Simulation summary

| crystal | case | functional | remark | electric quadrupole coupling constant C_Q of the O-17 nucleus [MHz] |
|---|---|---|---|---|
| InGaZnO₄ in a low-density amorphous state at 4.75 g/cm³ | O atom (bonded to 2 In, 1 Ga and 1 Zn; 3.03 Å from the defect) at an O vacancy (charge 0; the missing O was bonded to 2 In and 1 Ga; nearest metals Ga at 1.9 Å, In at 1.9 Å, In at 2.4 Å, Zn at 3.3 Å and Zn at 3.4 Å) | LAK on r2SCAN geometries | such values missed their lab check; a learned potential made the glass; the structure isn't a minimum in HSE06 | -2.12 |